DFT results

* ordered In0.25Ga0.75Se0.75S0.25 (P3m1, #156), (0001)-plane biaxial strain: +2.4%, cell clamped out of plane: PBE+D3(BJ) average distance from each atom to its closest neighbor 2.504 Å, minimum first-shell coordination distance d_min of Ga 2.455 Å, longest Ga–neighbour distance in the first coordination sphere 2.635 Å
* CdCl2-type CoCl2: rVV10 bulk modulus K 29 GPa; vs measured: bulk modulus = 22.9 GPa